Calculated properties

An O atom (neighbours Ga at 1.84 Å (which has 4 O), Zn at 1.95 Å (4 O), In at 2.09 Å (5 O); 2.58 Å from the defect) at an O vacancy holding one H (charge +1; as H on metal; the missing O was bonded to 1 In, 1 Ga and 1 Zn; nearest metals Zn at 2.0 Å, Ga at 2.0 Å, In at 2.5 Å, Ga at 2.7 Å and Ga at 3.1 Å) in amorphous InGaZnO4 was studied in LAK on r²SCAN geometries (remark: such values missed their lab check; a learned potential made the glass), where its quadrupole coupling C_Q of ¹⁷O equals 4.94 MHz and its field-gradient asymmetry η equals 0.38.